Calculated properties

monoclinic Ga1 In1 O4 Zn1 (P2/m, monoclinic), Mn replacing Ga (Mn_Ga), Ga and Zn ordered in rows, charge 0, spin 2, about Cs symmetry, nucleus: Ga with 5 O at 1.90 to 2.08 Å, 3.03 Å from the atom with the most spin / PBEsol on HSE06 geometries / nuclear quadrupole coupling constant (NQCC) of gallium-69: 9.95 MHz / net unpaired spin inside the atomic Voronoi polyhedron: 0.007 electrons
α-GaN, Fe interstitial (Fe_i), charge +3, spin 5/2, about C3v symmetry, nucleus: Ga with 4 N at 1.84 to 2.15 Å and 1 Fe at 2.43 Å, 2.43 Å from the atom with the most spin, mean of 3 alike / HSE06 / nuclear quadrupole coupling constant (NQCC) of gallium-69: -54.1 MHz / asymmetry parameter of the electric-field-gradient (EFG) tensor: 0.85 / net unpaired spin inside the atomic Voronoi polyhedron: -0.006 electrons / integrated s spin density inside the atomic PAW sphere: -0.006 electrons / p-orbital spin population in the atom's PAW sphere: -0.008 electrons / d-projected spin magnetization within the atom's PAW sphere: 0.007 electrons
β-Ga2O3 (C2/m), Mn on Ga's site, charge +1, spin 3/2, on the Ga site with 6 O at a mean 2.00 Å, about Cs symmetry, nucleus: Ga with 4 O at 1.82 to 1.87 Å, 3.35 Å from the atom with the most spin, mean of 2 alike / HSE06 / nuclear quadrupole coupling constant (NQCC) of gallium-69: 17.2 MHz / asymmetry parameter of the electric-field-gradient (EFG) tensor: 0.21 / net unpaired spin inside the atomic Voronoi polyhedron: 0.003 electrons / integrated s spin density inside the atomic PAW sphere: 0.002 electrons / p-orbital spin population in the atom's PAW sphere: 0.002 electrons